Simulation summary

crystal	space group	system	theory	remark	result
TiRuV4W2O20	Pm	-	DFT-r2SCAN	-	mean bond length at the Ru site for 4-fold coordination 1.801 Å; mean bond length at the Ti site for 4-fold coordination 1.807 Å
PtTe	R-3m	atomically thin sheet, 1 layer	DFT-r2SCAN	doubtful: it includes the strain energy of another functional's geometry	enthalpy of formation -0.34 eV per atom
Sr2PtAgAs2	P-6m2	Mg substituting for Ag, 1 in 4	DFT-PBEsol	-	unit-cell parameter a 4.361 Å; c 8.702 Å; mean distance between the dopant and its 3 nearest neighbours 2.507 Å; relative variation of the volume per atom 0.576 %
WMo3N2	Imm2	(100) surface, 4.2 Å film	DFT-PBEsol	-	mean distance to the closest neighbouring atom 2.080 Å; extent of the slab's atomic coordinates along the surface normal 2.495 Å; separation of the closest pair of atoms 2.056 Å